First-principles data

DFT (PBEsol) run on Nb2CN (11-20) surface (R-3m, rhombohedral), t_film = 6.3 Å finished: work function = 3.87 eV
PBE+D3(BJ) run on Re3S4Cl (P-1), sheet, 1 layer finished: cleavage energy = 0.39 J/m2
revPBE+D3 run on Ge2SiN4 (Cc), neutral N vacancy (site 2 of 4), 28-atom cell finished: net spin moment of the cell = 1 μB, largest spin moment on one atom = 0.326 μB
DFT (PBEsol) run on VNi2, (001) film, about 8 Å thick, with Ag for the outermost Ni finished: work function = 4.49 eV